Computed values

## amorphous Si3N4 with 4.3 NH2 and 4.3 NH per nm², pentakis(dimethylamido)tantalum adsorbed, 1.16 nm² cell
ωB97M-V//r2SCAN+rVV10 results
remark: not checked against measurements; one patch of a glass that a learned potential made; the slab has a lower form
adsorption energy for molecular (undissociated) adsorption, negative if favourable: -1.20 eV

## amorphous In-Ga oxide (In:Ga = 3:1), In atom (neighbours O at 2.11, 2.14, 2.14, 2.23 and 2.25 Å; nearest metal In at 2.96 Å; 3.76 Å from the defect) at an O vacancy (charge +2; the missing O was bonded to 4 In and 1 Ga; nearest metals Ga at 2.2 Å, In at 2.2 Å, In at 2.4 Å, In at 2.5 Å and In at 2.6 Å)
LAK ΔSCF on r2SCAN geometries results
remark: not checked against measurements; a learned potential made the glass; includes a lasting rearrangement of the glass; without the cell's charged background, about 0.2 eV higher per unit of positive charge
core-electron binding energy shift ΔCEBE of In 3d from the In mean in the defect-free film: 0.48 eV

## gas-phase reaction Zn(C2H5)I → Zn(C2H5) + I
a collision-limit estimate on ωB97M-V//PBE0-D3(BJ) with Lindemann falloff results
remark: not checked against measurements
log10 of the upper-bound rate coefficient in s⁻¹ (300 °C, 100 Pa N$_2$ buffer gas): -12.7

## Si(100)-(2×1), with one H on each dimer atom, O atom (in C3CoNO4; bonded to C; one of 3 alike) of reacted Co(CO)3(NO) (inserted into a surface Si-Si bond), coverage 0.85 per nm²
r2SCAN ΔSCF on r2SCAN+rVV10 geometries results
remark: not checked against measurements; other products may be lower; less sure, as electrons probably drifted into a level that the hole pulls down
ΔE$_B$(O 1s) relative to C-bonded O in Co(CO)$_3$(NO) gas: -2.06 eV
final-state term of ΔBE(O 1s) vs. gas-phase Co(CO)$_3$(NO) (reference O bonded to C): -1.74 eV

## the reaction CH4* → CH3* + H* on Al-terminated θ-CuAl2(001) precovered with 4.1 CH3 per nm², 1.46 nm² cell
RPBE//rev-vdW-DF2 results
remark: not checked against measurements; the surface itself rearranges
reaction energy for separately adsorbed reactants and products: 0.50 eV

## CO$_2$ adsorbed on Mo(110) with an O precoverage of 6.2 nm⁻², 1.12 nm² of surface per periodic cell
rev-vdW-DF2 results
shortest O-Mo distance (adsorbate O, surface Mo): 2.18 Å
shortest C-Mo distance (adsorbate C, surface Mo): 2.11 Å
d$_{max}$(O-C) within the adsorbate: 1.36 Å

## additional C atom in a-W$_2$N, in one cell, at the most stable site, with nearby atoms W 2.04, W 2.05, W 2.17, W 2.21, W 2.22, W 2.42 Å away
DFT-r2SCAN results
remark: a learned potential made the glass
QTAIM charge on C: -1.50 e
rough estimate of the partial volume of carbon: 4.8 Å3
maximum host-atom displacement (W atom): 0.27 Å

## decomposition of surface-bound SiCl$_3$CH$_2$CHCH$_2$ to surface-bound CH$_2$CHCH$_2$ and SiCl$_3$ on silicon-terminated NiSi$_2$(111)
rev-vdW-DF2 results
remark: this method missed its lab check
activation energy (E$_a$) relative to the adsorbed reactant state: 1.39 eV
E$_a$,app (from the gas-phase reactant): 0.23 eV

## amorphous mixed oxide of indium, gallium and zinc in the atomic proportions 10:1:1, H atom (of a hydroxyl; nearest O at 0.983 and 1.83 Å; its O has In at 2.08 Å (which has 5 O), In at 2.21 Å (6 O)) at interstitial H (charge -1; as a hydroxyl; nearest metals In at 2.5 Å, In at 2.8 Å, In at 2.8 Å, Ga at 2.8 Å and Zn at 2.9 Å)
LAK on r2SCAN geometries results
remark: such values missed their lab check, which had only other elements; a learned potential made the glass; it may ionize in a larger cell; metals trap two of the electrons, and in HSE06 such forms are almost never as stable as charge +1; includes a lasting rearrangement of the glass
C_Q (e²qQ/h) of ²H: 0.236 MHz
quadrupolar asymmetry: 0.07

## 4H-SiC, Mg–vacancy defect pair (MgSi–VC), 4H polytype, charge -1, spin 1/2, on the hexagonal site of C and the quasi-cubic site of Si, about Cs symmetry, nucleus: C with 4 Si at 1.87 to 1.90 Å, 4.88 Å from the atom with the most spin, mean of 2 alike
r2SCAN on HSE06 geometries results
Voronoi spin population of the atom: 0.031 electrons

## antipolar orthorhombic Hf$_{0.5}$Zr$_{0.5}$O$_2$ (Pbca) with 12.5 cat.% Al, 6.25 cat.% Si and charge-compensating oxygen vacancies (3.12% of O sites), stress-free, Hf$_{13}$Zr$_{13}$Al$_4$Si$_2$O$_{62}$ SQS supercell, one configuration
DFT (LDA) results
remark: not checked against measurements; the polar phase is strongly distorted
relative energy (polar Pca2_1 phase = 0): -21.6 meV per formula unit

## gas-phase dissociation PMe2(iPr) → PMe2 + iPr
ωB97M-V//ωB97X-D3(BJ) results
remark: not checked against measurements
bond dissociation energy at 0 K: 2.92 eV

## amorphous mixed oxide of indium, gallium and zinc in the atomic proportions 4:2:3, O atom (bonded to 1 Ga and 2 Zn; 2.37 Å from the defect) at interstitial H (charge +1; as a hydroxyl; nearest metals Zn at 2.5 Å, Zn at 2.7 Å, Zn at 2.8 Å, In at 2.9 Å and Ga at 3.6 Å)
DFT-r2SCAN results
remark: such values missed their lab check; a learned potential made the glass
¹⁷O C_Q: 4.72 MHz
quadrupolar asymmetry: 0.28

## step Si$_2$H$_6$* + Cl* → SiH$_3$SiH$_2$* + HCl* on CoSi$_2$(111) with Si termination
rev-vdW-DF2 results
remark: this method missed its lab check; an adsorbed state has a lower form, perhaps behind a barrier; a lower minimum lies just before the saddle; DFT didn't follow the whole path
activation energy relative to the separately adsorbed reactants: 0.81 eV

## electron-impact production of I⁺ from gaseous IrI with neutral Ir and 2 free electrons in the final state
r2SCAN-D4//ωB97X-D3(BJ) results
remark: not checked against measurements; includes a large, rough spin-orbit shift
thermodynamic threshold energy at 0 K: 13.14 eV

## alpha-quartz SiO$_2$ (space group No. 154), S–S defect pair (SO–SO), charge 0, atom: Si with 3 O at 1.61 to 1.62 Å and 1 S at 2.09 Å, 2.1 Å from the defect
r2SCAN ΔSCF results
remark: such values missed their lab check; the frozen core may make Si's shifts 10 to 20% too large
Si 2p binding energy shift with respect to the pristine bulk: -0.35 eV
Si 2p BE shift due to initial-state effects, relative to the perfect lattice: 0.08 eV
final-state contribution to the Si 2p core-level shift relative to the perfect crystal: -0.43 eV